With optB86b-vdW, we obtain for the neutral Hf vacancy (V_{Hf}) in cubic Hf4Ru7Si6 in Im-3m (34-atom simulation cell, with respect to the elemental phases) (remark: doubtful: it includes the strain energy of another functional's geometry) a defect formation energy of 4.49 eV.
With r2SCAN+D3(BJ)-ATM, we obtain for a (001)-oriented orthorhombic RhPt3In surface in Cmcm (3.9 Å thick film) a density of states within about 0.2 eV of the Fermi energy of 1.092 states/eV per atom.